Simulation summary

[DFT (PBEsol)] Al₄La intermetallic [I4/mmm, tetragonal] (remark: doubtful): ab-plane unscreened plasma frequency = 5.430 eV, bare c-axis plasma frequency ω_p,c = 6.391 eV
[r2SCAN meta-GGA] SnGe₆Si [P3m1, trigonal], at a pressure of 0.5 GPa (remark: without LO-TO splitting): highest optical phonon frequency at Γ = 370 cm^-1
[DFT (PBEsol)] lithium cadmium tin bromide (Li₂CdSnBr₆) [R3, rhombohedral], biaxially strained by +1.5% in the (101̄0) plane, cell otherwise fixed: lowest ω_opt(Γ) (< 0 if imaginary) = 49.20 cm^-1
[HSE06 hybrid DFT] lithium lanthanum arsenide (Li₃LaAs₂) [P3̄m1, trigonal], with the lattice vectors of Li₃LaSb₂: mean NN distance = 2.872 angstrom, average As-site bond length (10 nearest neighbors) = 3.075 angstrom